Calculations on ScCl3* → ScCl2* + Cl* on Al/Sc-terminated Al3Sc(111) with 5.2 preadsorbed C2H5 per nm² (1.16 nm² of surface per periodic cell) with harmonic transition-state theory on rev-vdW-DF2 (remark: this method missed its lab check on clean surfaces' barriers; the saddle has no imaginary mode on a rigid slab; the layer rearranges into a higher form than its reference, and a lower one may exist; getting through the layer probably has a higher barrier; may be too fast, as any rise to the separated fragments isn't counted) yield a log10 of the forward rate coefficient in s⁻¹ at 200 °C of 4.9, a log10 of the forward rate coefficient in s⁻¹ at 300 °C of 6.1, a log10 of the forward rate coefficient in s⁻¹ at 400 °C of 6.9 and a log10(reaction probability per collision from the gas) at 300 °C, site blocking by the layer ignored of -0.7. With GGA-PBEsol, we obtain for the band of the bend of OH bonded to Hf and Zr (mixed with the Zr-O stretch of OH bonded to Hf and Zr; symmetric Hf-O stretch of OH bonded to two Hf; the lower in wavenumber of 2 such; one mode per cell) at the reacting site after the step O-H* + ZrCl4 → O-ZrCl3* + HCl on hydroxylated monoclinic HfO2(-111), with 2.3 terminal OH and 2.3 bridging OH per nm² (1.3 nm² cell) (remark: such values missed their lab check in r2SCAN+rVV10; the product may have lower forms; less sure, as it couples to atoms that were held) a harm. freq. of 471 cm^-1. With RPBE//rev-vdW-DF2, we obtain for the reaction Ir(hfac)(CO)2(g) + 15/2 N2O(g) → Ir(s) + 5/2 CF2O(g) + 9/2 CO2(g) + 15/2 N2(g) + HF(g) (hfac: hexafluoroacetylacetonate) (remark: this method missed its lab check, putting depositions too far uphill) a ΔE_elec of reaction of -19.68 eV, a reaction free energy at 200 °C with each gas at 1 bar of -25.19 eV, a reaction free energy at 300 °C with each gas at 1 bar of -26.23 eV and a reaction free energy at 400 °C with each gas at 1 bar of -27.29 eV. With r2SCAN+rVV10, we obtain for a C atom (bonded to H, O and 2 C; one of 4 alike) of intact adsorbed Hf(OiPr)4 on clean (110) surface of molybdenum (adsorbed at an areal density of 0.65/nm²) a C-H bond distance of 1.10 angstrom, a C-O bond distance of 1.44 angstrom, a length of the C–C bond of 1.51 angstrom and a height relative to the topmost heavy atom of the surface before adsorption of 3.1 angstrom.